Simulation summary

When GeHfO4 in No. 141 is calculated with mBEEF (remark: doubtful: it includes the strain energy of another functional's geometry), the formation energy is -2.85 eV per atom.
We ran optB86b-vdW on a neutral missing Fr atom (v_{Fr}) in FrLiPo in No. 129 (pure-element reservoirs, 24-atom supercell) (remark: doubtful: it includes the strain energy of another functional's geometry) and found that its formation energy is 2.42 eV.